Computed values

- elementary step AlH2(dmap)(ads) → AlH2(ads) + dmap(ads) on Ni2Al3(10-11) with Al termination, dmap: 1-dimethylamino-2-propoxide: rev-vdW-DF2 (remark: this method missed its lab check; the surface itself rearranges; the barrier may be too low, as DFT didn't follow the whole path; DFT didn't follow the whole path) barrier height from the adsorbed reactant to the transition state 1.39 eV, transition-state energy relative to the gas-phase reactant -1.16 eV
- reaction Al(C2H5)2(EtCp)* → Al(C2H5)(EtCp)* + C2H5* on Al-terminated RuAl(100): rev-vdW-DF2 (remark: this method missed its lab check; an adsorbate's ring lies on the surface, and has nearly left its metal) barrier height from the adsorbed reactant to the transition state 0.75 eV
- cleavage of HCO* into CH* and O* on the Al/Cu-terminated (101) surface of θ-phase CuAl2: r2SCAN+rVV10//rev-vdW-DF2 (remark: the same calculation in rev-vdW-DF2 missed its lab check; the surface itself rearranges) barrier height from the adsorbed reactant to the transition state 0.13 eV
- PH2(ads) → PH(ads) + H(ads) on Al-terminated NiAl(100): r2SCAN+rVV10//rev-vdW-DF2 (remark: the same calculation in rev-vdW-DF2 missed its lab check) barrier height from the adsorbed reactant to the transition state 0.76 eV